formula & symmetry & method & electron effective mass [m_e] \\
\hline
Ge$_2$AlTaO$_6$ & Fm$\bar{3}$m & GGA-PBEsol & 0.27 \\